{"compound": "Bi2MnGeS6", "space_group": "R3", "method": "r2SCAN", "modulus of rigidity [GPa]": 16.7, "Young's modulus E [GPa]": 45.3, "negative ratio of transverse to axial strain": 0.36, "ρ_calc [g cm⁻³]": 5.44, "bulk modulus [GPa]": 51.9, "universal elastic anisotropy index": 1.3}
{"compound": "RbLaMnS3", "space_group": "Cmcm", "method": "r2SCAN+rVV10", "average Bader charge of Rb [e]": 0.83, "average Bader charge of La [e]": 1.90, "average Bader charge of Mn [e]": 1.12, "average Bader charge of S [e]": -1.28}
{"compound": "Cu5AuGe2", "space_group": "I4/mmm", "method": "r2SCAN", "mean Bader atomic volume of copper [Å3]": 11.8, "mean Bader atomic volume of gold [Å3]": 17.8, "mean Bader atomic volume of germanium [Å3]": 15.2}
{"compound": "Sr2FeNbO6", "space_group": "P21/c", "method": "r2SCAN+U", "ρ_calc [g cm⁻³]": 5.57}